First-principles data

A (100)-oriented surface of CdZn₂O₃ (space group I-4m2) (5.0-Å-thick slab) was studied in WC, where its calculated electronic band gap equals 1.0 eV.